[r²SCAN] La₄Pt₂Pd₂As₃P (C2, monoclinic), biaxially strained by +2% in the (001) plane, cell otherwise fixed: mean distance to the nearest neighbour = 2.744 Å, shortest distance from As to its first shell of neighbours = 2.577 Å, longest distance from As to its first shell of neighbours = 2.614 Å
[LAK] ytterbium oxychloride (YbOCl) (R3̄m, rhombohedral): mean electron mass = 1.28 electron masses
[PBEsol] Ag3PSe4 (Pmn21), +3% biaxial strain in the (001) plane (remark: doubtful: the gap is so narrow that the bands may be inverted): hole mass (harmonic mean over directions) = 0.802 m_e
[PBEsol] Cd3Zn2Se4Te (R3m): energy of formation = -0.5 eV per atom
[rSCAN] GePbC (P3̄m1, trigonal): density of states within about 0.2 eV of the Fermi level = 0.156 states/eV per atom
[PBEsol] GdCdAsO (P4/nmm, tetragonal), biaxial ε∥ = -2.4%, (001) plane: lattice constant a = 3.982 Å, lattice constant c = 9.168 Å, density = 8.238 g/cm³, mean distance to the nearest neighbour = 2.508 Å, shortest distance from Gd to its first shell of neighbours = 2.280 Å, longest distance from Gd to its first shell of neighbours = 2.280 Å
[r²SCAN] Pd2Au3NiIn3 (P-62m), at 5 GPa: volume = 17 Å³ per atom
[HSE06+D3] Sn₄HfS₄Se₆ (P3m1, trigonal): calculated smallest direct gap = 1.860 eV, hole mass (harmonic mean over directions) = 0.545 m_e